Calculated properties

Q: What does r²SCAN-D4/SMD//B3LYP-D4 give for the Ge–H bond-breaking reaction between H3PO4 and the GeH(GeH3)2–H cluster model of Ge in water (microsolvated by 3 additional H2O, c(etchant) = 1 mol/L, direct path without an adduct) (remark: this method missed its lab check; the change with temperature is unreliable; ωB97M-V's barriers for Ge and SiGe are far above those from measured etch rates)?
A: The log10 of the Eyring rate per bond in s⁻¹ (80 °C, 1 mol/L of etchant) is -9.0 and the log10 of the Eyring rate per bond in s⁻¹ (160 °C, 1 mol/L of etchant) is -6.7.

Task: estimate the HSE06 ΔSCF on r²SCAN+rVV10 geometries result for a surface O atom (bonded to 4 Hf; 2.2 Å below the surface's top heavy atom; one of 6 alike) of bare monoclinic HfO2(-111) (remark: its lab check passed, but had no case like this).
Answer: core-level O 1s binding energy (from the vacuum level, calibrated to one measured line) 535.37 eV and core-level O 1s binding-energy shift (relative to the substrate's own line) -0.11 eV

Task: estimate the optB88-vdW//rev-vdW-DF2 result for the reaction AlH(Cp)* → Al(Cp)* + H* on Al-terminated γ-TiAl(110) (remark: this method puts whole depositions too far uphill).
Answer: reaction energy (each species adsorbed separately) -0.39 eV

Task: estimate the r²SCAN-D4//ωB97X-D3(BJ) result for gaseous Ni(CO)3(NMe3) (name: tricarbonyl(trimethylamine)nickel) (remark: not checked against measurements; the double hybrid and the other functionals disagree).
Answer: vertical ionization energy 7.67 eV and adiabatic ionization energy 7.53 eV

Q: What does HSE06+rVV10 on r²SCAN+rVV10 geometries give for one tin atom on free-standing monolayer 1H-MoTe2 with oxygen in place of one tellurium of the upper face (remark: not checked against measurements; from below, a trap on the path costs more to leave; assumes that the spin changes freely)?
A: The barrier to pass through the sheet from where it lands (from above) is 2.73 eV and the barrier to pass through the sheet from where it lands (from below) is 2.02 eV.

Task: estimate the rev-vdW-DF2 result for Rh(100) with subsurface interstitial N (1.7 N atoms/nm², lowest-energy site 2.15–4.3 Å below the surface).
Answer: vibrational frequency of N in the fixed host (lowest of three modes) 434 cm⁻¹, vibrational frequency of N in the fixed host (middle of three modes) 479 cm⁻¹ and vibrational frequency of N in the fixed host (highest of three modes) 480 cm⁻¹

Q: What does RPBE on rescaled rev-vdW-DF2 geometries give for chlorine incorporated at one Al lattice site 1.1 Å beneath the Al₃Ti(110) surface (Al-terminated) (off-site relaxation of Cl) (remark: the same calculation in rev-vdW-DF2 missed its lab check on pure metals)?
A: The substitution energy (Cl taken from gaseous HCl minus ½ H2, Al returned to solid Al) is 1.30 eV and the segregation energy (from the like site 4.0 Å deep, negative if this site is favored) is -0.87 eV.

Q: What does r²SCAN+rVV10 give for a lone Ni adatom on a single pseudomorphic Ni layer supported on Cu(100) (remark: not checked against measurements; the added element's arrangement is assumed)?
A: The hopping diffusion barrier in the easiest direction is 0.833 eV and the barrier for exchange with a surface atom is 0.633 eV.

Q: What does r²SCAN+rVV10 give for single Al atom on freestanding monolayer 1H-MoSe2 with one Mo and three adjacent Se atoms removed from the upper face (relaxed adsorption geometry, approach from above, periodic sheet of 77 atoms)?
A: The highest filled level relative to the vacuum (on the atom's side) is -5.25 eV and the lowest empty level relative to the vacuum (on the atom's side) is -4.86 eV.

Q: What does DFT-LDA give for halite-type AlN with chromium replacing 4.17% of the host cations (relaxed lattice parameters and positions (zero stress), one Al46Cr2N48 SQS, no configurational averaging) (remark: the same calculation in r2SCAN+rVV10 missed its lab check)?
A: The energy relative to the wurtzite phase is 116.0 meV per formula unit.

Q: What does r²SCAN ΔSCF on r²SCAN+rVV10 geometries give for a C atom (in C9H17N2Zr; bonded to H, 2 C and Zr; one of 5 alike) of reacted ZrCp(NMe2)3 (split into C9H17N2Zr (on O and Zn) and C2H6N (on Ga)) on pristine surface of amorphous InGaZnO4 (areal coverage of 0.86 per square nanometer) (remark: its lab check passed, but had no case like this; one small patch, and a learned potential made the glass; other products may be lower)?
A: The core-level C 1s binding energy (from the vacuum level of the adsorbate-free surface, calibrated to one measured line) is 291.23 eV.

Task: estimate the transition-state theory on optB88-vdW//r²SCAN+rVV10 result for the reaction O-H* + Ru(tmm)(CO)3 → O-Ru(CO)3(tmm·H)* (Ru(tmm)(CO)3 = tricarbonyl(trimethylenemethane)ruthenium) at a full inhibitor layer of aniline (bound by aniline → C6H6N* + H*; 1.4 per nm²), less one molecule per cell, on SiO2 (amorphous, dried, strained exposed Si, 1.4 free OH/nm²) (1.45 nm² supercell, gas pressure 10 Pa) (remark: not checked against measurements; one patch of a glass that a learned potential made; the slab has a lower form; with estimated vibrations).
Answer: Arrhenius activation energy of the reaction from the adsorbed state (250 °C) 0.99 eV, log10 of the rate constant of the reaction from the adsorbed state in s⁻¹ (250 °C) 2.9, log10 of the reverse rate constant in s⁻¹ (250 °C) 0.7 and log10 of the forward rate per site in s⁻¹, ignoring the reverse reaction (250 °C) -3.5

Q: What does r²SCAN-D4/SMD//B3LYP-D4 give for Sn-O bond breaking by F⁻(aq) in SnO2 modeled as a Sn(OH)3-OSn(OH)3 cluster (3 further explicit waters, etchant at 1 mol/L, a second alternative to the lowest path found, a path on which the metal first binds the new group) (remark: this method missed its lab check; the metal has fewer neighbors than in many solids, so may react far more easily than its film; the metal may hold too few waters; ωB97M-V's barriers on metals are below measured ones; forms with a further bridge, which can be much lower, were left out)?
A: The Gibbs energy barrier at 25 °C (largest rise from the reactants or any minimum reached first) is 51.1 kJ/mol.

Q: What does r²SCAN give for an O atom (bonded to 1 In, 1 Ga and 1 Zn; to 2 Ga and 1 Zn without the defect; 1.47 Å from the defect) at interstitial H (charge -1; as a hydroxyl; nearest metals Ga at 2.3 Å, Zn at 2.5 Å, Ga at 2.6 Å, In at 2.8 Å and In at 2.8 Å) in amorphous In-Ga-Zn oxide (In:Ga:Zn = 3:2:1) (remark: not checked against measurements; a learned potential made the glass; metals trap two of the electrons, and in HSE06 such forms are almost never as stable as charge +1; includes a lasting rearrangement of the glass; without the cell's charged background, about 0.2 eV higher per unit of positive charge; with the core hole its sign may differ)?
A: The initial-state O 1s binding-energy shift (relative to its element's mean in the defect-free film) is 0.13 eV and the initial-state O 1s binding-energy shift (relative to the same atom without the defect) is -0.19 eV.

Task: estimate the PBE0-D3(BJ) on r²SCAN+rVV10 geometries result for one H2 molecule in amorphous Si36F8O68 representing fluorosilicate glass (SiOF) with 7 at.% F (in the ring of 11 Si and 11 O forming one cell's limiting constriction, whose centre lies 2.19 Å from the nearest atom of the undistorted network, shortest contact 2.29 Å for H···O) (remark: not checked against measurements; the glass is a bond-switching model).
Answer: barrier to permeation (highest point of the easiest path through the glass, relative to the free gas) 0.19 eV and barrier to diffusion (highest point of the easiest path through the glass, relative to the lowest site) 0.33 eV

Q: What does r²SCAN+rVV10 give for tetragonal (P4mm) PbTiO3(001) sandwiched between short-circuited Pt(001) electrodes (9 cation planes thick, ending in PbO, fcc Pt strained to fit the film, abrupt single-domain model) (remark: not checked against measurements)?
A: The mean out-of-plane polar cation-anion offset in the bulk is 0.41 Å.

Task: estimate the r²SCAN+rVV10//rev-vdW-DF2 result for the formation of Mo(acac)* and CH3C(O)CC(CH3)O* from the adsorbed acetylacetonato complex Mo(CH3C(O)CC(CH3)O)(acac) on Mo(110) (acac: acetylacetonate) (remark: this method puts whole depositions too far uphill).
Answer: reaction energy (each species adsorbed separately) 0.46 eV

Q: What does r²SCAN+rVV10//rev-vdW-DF2 give for CHC* + O* -> C2* + OH* on Ni (111) (remark: the same calculation in rev-vdW-DF2 missed its lab check)?
A: The activation barrier from the separately adsorbed reactants is 1.41 eV.

Q: What does ωB97M-V//ωB97X-D3(BJ) give for the gas-phase dissociative ionization e⁻ + GeCpMe3 → GeCpMe2⁺ + CH3 + 2 e⁻ (remark: not checked against measurements)?
A: The thermochemical threshold energy at 0 K is 9.14 eV.

Task: estimate the HSE06//r²SCAN+rVV10 result for the removal of one surface atom as GeBr4(g) on Si0.5Ge0.5(100)-(2×1), initially with one H on each dimer atom, in which 3.3 H per nm² have been swapped for Br (simulation cell with a 1.23 nm² cross-section parallel to the surface) (remark: not checked against measurements; an upper bound; one random arrangement of the alloy).
Answer: removal energy (at the easiest site found, with any ligands taken from the surface) 7.16 eV

Q: What does LAK on r²SCAN geometries give for an O atom (bonded to 2 In and 2 Ga; 3.77 Å from the defect) at interstitial H (charge +1; as a hydroxyl; nearest metals Ga at 2.4 Å, Ga at 2.4 Å, Ga at 2.7 Å, Ga at 2.8 Å and Ga at 3.0 Å) in amorphous In-Ga-O with In:Ga = 1:2 (remark: such values missed their lab check; a learned potential made the glass; includes a lasting rearrangement of the glass; the sign means little, as η is near 1)?
A: The quadrupole coupling C_Q of ¹⁷O is -1.80 MHz.

Task: estimate the ωB97M-V/SMD//B3LYP-D4 result for the H2SO4-facilitated splitting of the Si–N linkage of Si(NH2)2(OH)-NHSiH3 (a molecular model of silicon nitride) by water in aqueous media (3 more waters included explicitly, 1 mol dm⁻³ etchant with its components already associated, proceeds associatively) (remark: this method missed its lab check; in ωB97M-V/SMD it lies below a neighboring minimum, so is no barrier from that side).
Answer: Gibbs energy of the second transition state relative to the separated reactants (H transfer, 25 °C) -61.4 kJ/mol and Gibbs energy of the fourth transition state relative to the separated reactants (H transfer, 25 °C) -54.1 kJ/mol

Task: estimate the r²SCAN-D4//ωB97X-D3(BJ) result for gaseous NS⁻ (triplet, anion of: nitrogen monosulfide) (remark: the singlet is spin-contaminated, so the true gap is probably about twice this).
Answer: electronic energy of the singlet relative to the triplet 0.33 eV

Q: What does GGA-PBEsol give for NiZrH3 (space group Cmcm) (r2SCAN-optimized geometry with lattice parameters a < c < b)?
A: The ballistic conductance per area (across the (111) plane) is 0.563 ×10¹⁵ S/m².

Task: estimate the r²SCAN result for interstitial O in amorphous In-Ga oxide (In:Ga = 1:5) (at a site where it rests at charge 0 as a peroxide ion, with O bonded to Ga at 1.94 Å, Ga at 1.95 Å, and O bonded to Ga at 1.94 Å) (remark: a learned potential made the glass; not checked against measurements, and a related check on crystals missed; one site in one model; includes a lasting rearrangement of the glass).
Answer: transition level above valence band (0/-2) 0.59 eV

Q: What does r²SCAN+rVV10 give for rutile TiO2 with 2 Al for Ti and 1 O vacancy in 16 formula units (lowest arrangement found, (110) film clamped to the lattice of SnO2, space group P1, the ideal rutile cell's axes a ≤ b) (remark: this method missed its lab check; the rutile cell can't hold a distortion that may lower it; for one orientation of the dopants; the cell is polar, so this may be a frozen ferroelectric's response; r2SCAN+rVV10 missed a lab check of how strain shifts anatase's soft mode; undoped rutile TiO2 comes out much too soft)?
A: The soft-mode frequency along a is 70 cm-1, the soft-mode frequency along b is 70 cm-1, the soft-mode frequency along c is 56 cm-1, the soft-mode share of the ionic permittivity along a is 0.22, the soft-mode share of the ionic permittivity along b is 0.26 and the soft-mode share of the ionic permittivity along c is 0.22.

Q: What does PBEsol+SOC + Landauer transport give for C at the symmetric Σ9 (221)[1-10] tilt GB in Ir (fcc) (interstitial occupancy, solute areal density of 1.13×10¹⁴ cm⁻²) (remark: the same calculation in r2SCAN missed its lab check on pure metals' clean boundaries; may not be converged)?
A: The specific resistance added to the clean boundary's is 0.031 fΩ m², the specific resistance is 0.703 fΩ m², the mean electron reflection probability is 56.8 % and the Landauer conductance per area is 0.8087 ×10¹⁵ S/m².

Q: What does HISS give for a V_O filled by one H in amorphous In-Zn-O, In:Zn = 1:5 (site mean) (remark: a learned potential made the glass; not checked against measurements; leaves out sites that trap nothing, so probably too deep for the whole film; some of its traps are shallow in r2SCAN, and may ionise in a larger cell)?
A: The transition level below conduction band (+1/-1) is -0.60 eV and the transition level below conduction band (+1/-1, after any downhill hop at each charge) is -0.63 eV.

Task: estimate the rev-vdW-DF2//r²SCAN+rVV10 result for the reaction HfCl4 → HfCl3* + Cl* at a full inhibitor layer of aniline (bound by aniline → C6H6N* + H*; 4.5 per nm²) on bare C54-phase TiSi2(001) (cell footprint 1.57 nm²) (remark: not checked against measurements; from a constrained structure, not a true saddle; the inhibitors move aside, over an unknown barrier; the slab has a lower form; the top may be a constrained point on the way into the layer).
Answer: transition-state energy (relative to the separated reactants) 2.34 eV and shift of the transition-state energy by the inhibitor (inhibited less uninhibited surface, each at its best site) 5.56 eV

Q: What does scalar-relativistic r²SCAN give for the rubidium–molybdenum neutral-atom pair in isolation (vs. E_cm, classical scattering on the repulsive part of V(r), lowest state found) (remark: not checked against measurements)?
A: The momentum-transfer cross section (at 100 eV) is 4.90 Å², the momentum-transfer cross section (at 300 eV) is 3.07 Å², the momentum-transfer cross section (at 1000 eV) is 1.65 Å² and the momentum-transfer cross section (at 3000 eV) is 0.854 Å².

Q: What does optB88-vdW//rev-vdW-DF2 give for the reaction COH* → OH* + C* on N-terminated ε-TaN(10-11) (remark: not checked against measurements)?
A: The reaction energy (each species adsorbed separately) is -1.39 eV.

Task: estimate the DD-r²SCAN result for a Si vacancy defect in ZrSiO4 (space group I41/amd) (charge-state-specific ground-state geometry) (remark: the same atoms are lower as another defect; a doubtful state; the supercell may bias an open shell's anisotropy; not checked against measurements).
Answer: slope of the formation energy with tensile biaxial strain in the (001) plane (charge 0) -116 meV/%, slope of the formation energy with tensile strain under uniaxial stress along [100] (charge 0, minimum over orientations) -65 meV/% and slope of the formation energy with tensile strain under uniaxial stress along [100] (charge 0, maximum over orientations) -45 meV/%